DFT results

hybrid DFT (HSE06) run on CaYO2Cl (space group C2/m) finished: formation energy = -3.22 eV/atom
hybrid DFT (HSE06) run on yttrium tungsten nitride (YWN3) (space group No. 63), Va_W× center, 30-atom supercell finished: calculated E_LUMO − E_HOMO = 0.656 eV, total magnetic moment per cell = 6 Bohr magnetons, maximum local spin moment = 1.153 Bohr magnetons
BEEF-vdW run on Sc4CoNi3 intermetallic (space group No. 123), (110) surface, 11.0-Å-thick slab finished: net magnetization = 0.00 μ_B/atom
LAK run on GaB4As5 (space group No. 44), (100) surface, 6.9-Å-thick slab finished: ionization energy = 5.48 eV
DFT (PBEsol) run on Nb2Ir9Rh intermetallic (space group No. 123) finished: average DOS within approximately ±0.4 eV of the Fermi level = 0.792 states/eV per atom, Hill shear modulus = 215.5 GPa, isotropic Young's modulus in the Voigt–Reuss–Hill (VRH) scheme = 536.1 GPa, elastic stiffness coefficient c11 = 567.7 GPa, elastic stiffness coefficient c12 = 239.2 GPa, elastic stiffness coefficient c13 = 237.7 GPa
DFT (r2SCAN) run on niobium tungsten sulfide (NbWS4) (space group No. 160), Va_S× center (site 7 of 8), 36-atom supercell finished: average DOS within approximately ±0.4 eV of the Fermi level = 0.380 states/eV per atom
DFT (LDA) run on NiAu4 intermetallic (space group No. 87), (101) surface, 10.0-Å-thick slab finished: average DOS within approximately ±0.2 eV of the Fermi level = 0.605 states/eV per atom
DFT (r2SCAN) run on Pd4Cu5 intermetallic (space group No. 71) finished: unit cell dimension a = 2.733 Å, b-axis lattice constant = 8.101 Å, unit-cell edge length c = 10.65 Å